Simulation summary

- gaseous InCl2(iPr-amd), name: dichloro(N,N'-diisopropylacetamidinato)indium: ωB97X-D3(BJ) E_ZPE 6.757 eV
- gaseous SeMe(NHtBu), name: (tert-butylamido)(methyl)selenium: ωB97X-D3(BJ) E_ZPE 4.821 eV
- gaseous ScCp2Br⁻, doublet, anion of: bromobis(cyclopentadienyl)scandium: ωB97X-D3(BJ) E_ZPE 4.583 eV
- gaseous Fe(CO)4(N2)⁻, doublet, in loosely held pieces, anion of: tetracarbonyl(dinitrogen)iron: ωB97X-D3(BJ) E_ZPE 1.060 eV
- gaseous TiCl3(dmp)⁺, doublet, cation of: trichloro(3-dimethylaminopropyl)titanium: ωB97X-D3(BJ) (remark: the ion is at best metastable) E_ZPE 4.719 eV
- gaseous Ge(NH2)(dmamp)⁺, doublet, cation of: amido(1-dimethylamino-2-methyl-2-propoxo)germanium: ωB97X-D3(BJ) E_ZPE 6.243 eV
- gaseous VEt4⁻, triplet, anion of: tetraethylvanadium: ωB97X-D3(BJ) E_ZPE 6.861 eV
- gaseous Ni(vtms)(CO)3, name: tricarbonyl(vinyltrimethylsilane)nickel: ωB97X-D3(BJ) E_ZPE 4.917 eV
- gaseous ScCp2(SH)⁻, doublet, anion of: bis(cyclopentadienyl)(sulfanyl)scandium: ωB97X-D3(BJ) E_ZPE 4.802 eV
- gaseous GeMe3(dmp), name: (3-dimethylaminopropyl)trimethylgermane: ωB97X-D3(BJ) E_ZPE 7.613 eV
- gaseous La(NHMe)3⁻, doublet, anion of: tris(methylamido)lanthanum: ωB97X-D3(BJ) E_ZPE 4.256 eV
- gaseous Zr(vinyl)(NMe2)3, name: tris(dimethylamido)(vinyl)zirconium: ωB97X-D3(BJ) E_ZPE 7.809 eV